Simulation summary

Calculations on the reaction Si-H + HF → Si-F + H2 of one molecule with one Si-H bond in hydrogenated amorphous silicon carbonitride (SiCN:H) with 39% H (modelled as Si36N22C28H54) (at one 1.5 Å bond picked as typical, with the attacked Si bonded to 1 H, 1 N and 2 C, and the leaving H to 1 Si) with PBE0-D3(BJ) on r²SCAN+rVV10 geometries (remark: not checked against measurements; the glass is a bond-switching model) yield a relative energy ΔE of the reactant complex (free gas + empty glass = 0) of -0.30 eV.
With r²SCAN on r²SCAN+rVV10 geometries, we obtain for the reaction Si-O + H2 → Si-H + H-O of one molecule with one Si-O bond in OSG network (SiCOH) of composition Si27C18O45H54 with 1.5 silicon atoms per CH3 group (one typical bond, r = 1.64 Å, θ(Si–O–Si) = 138°, nearest neighbors of attacked Si: 3 O and 1 C, of leaving O: 2 Si) (remark: not checked against measurements; the glass is a bond-switching model) a relative energy ΔE of the reactant complex (free gas + empty glass = 0) of 0.01 eV.
Calculations on the reaction Si-C + H2 → Si-H + H-C of one molecule with one Si-C bond in amorphous SiOCN with 11% H (modelled as Si40O40N18C10H14) (at one 1.98 Å bond picked for a low transition state, with the attacked Si bonded to 2 O, 1 N and 1 C, and the leaving C to 2 H and 2 Si at angles of 97°, 109° and 140° to the bond) with r²SCAN+rVV10 (remark: not checked against measurements; the glass is a bond-switching model) yield a relative energy ΔE of the reactant complex (free gas + empty glass = 0) of -0.12 eV.
With r²SCAN+rVV10, we obtain for the reaction Si-CH3 + HCl → Si-Cl + CH4 of one molecule with one Si-CH3 bond in a-SiC:H with 42 at.% H (modeled as Si40C44H60) (at one 1.89 Å bond picked as typical, with the attacked Si bonded to 3 C and 1 Si, and the leaving C to 3 H and 1 Si at angles of 107°, 107° and 119° to the bond) (remark: not checked against measurements; the glass is a bond-switching model) a relative energy ΔE of the reactant complex (free gas + empty glass = 0) of -0.53 eV.